Computed values

At the r²SCAN level, the V_O+H complex in a-InSnO with In:Sn = 5:1 (charge state -1, H bonded to Sn (1.78 Å) and In (2.30 Å), closest O 2.47 Å away from H) (remark: a learned potential made the glass; this method's wavenumbers just missed their lab check) shows a highest harmonic wavenumber of H of 1512 cm-1 and a Bader charge of H of -0.48 e.

At the r²SCAN level, H interstitial in amorphous In-Sn-Zn-O (In:Sn:Zn = 4:1:1) (q = -1, H–In = 1.84 and 2.03 Å, nearest O at 2.45 Å from H) (remark: a learned potential made the glass; this method's wavenumbers just missed their lab check) shows a highest harmonic wavenumber of H of 1532 cm-1 and a Bader charge of H of -0.44 e.

At the r²SCAN level, interstitial H in amorphous In-Si oxide (In:Si = 14:1) (charge -1, with H bonded to In at 1.92 Å, In at 1.95 Å, and 2.42 Å from the nearest O) (remark: a learned potential made the glass; this method's wavenumbers just missed their lab check) shows a highest harmonic wavenumber of H of 1284 cm-1 and a Bader charge of H of -0.45 e.